We ran N12 on tin on the antimony site in Ga2Al2P3Sb (space group Amm2) (1 in 4) (remark: doubtful) and found that its total spin moment per cell is 0.217 μ_B and its largest local spin magnetic moment μ_spin is 0.032 μ_B.

We ran DFT-r2SCAN on aluminum on the silicon site in KEuSiS4 (space group P21/m) (1 in 4) (remark: doubtful) and found that its total spin moment per cell is 26.49 μ_B.

We ran r2SCAN+D3(BJ) on iridium on the selenium site in β-InSe (1 in 16) (remark: doubtful) and found that its total spin moment per cell is 0.996 μ_B.

We ran DFT-PBEsol on indium on the iron site (next to 4 Fe and 4 Ge) in D03 Fe3Ge (4.17% In) (remark: doubtful: the k-mesh, or the interpolation on it, may be too coarse) and found that its total spin moment per cell is 42.2 μ_B.